With HSE06, we obtain for ScLiHfSe4 (No. 74) a theoretical minimum direct band gap of 1.623 eV.
With HSE06@PBE, we obtain for HfZr3S8 (C2/m) (+1.8% shear strain between [010] and [100]) a theoretical minimum direct band gap of 1.952 eV.
With mBJ, we obtain for rhodochrosite (MnCO3) (R-3c) (-1% uniaxial strain along [0001]) a theoretical minimum direct band gap of 4.587 eV.
Calculations on stannite Cu2ZnSiTe4 (No. 121) ((110) biaxial strain, ε = -3%) with HSE06 yield a theoretical minimum direct band gap of 0.932 eV. Measurements on unstrained Cu2ZnSiTe4 (stannite, I-42m) find a band gap of 1.47 eV (300 K, direct).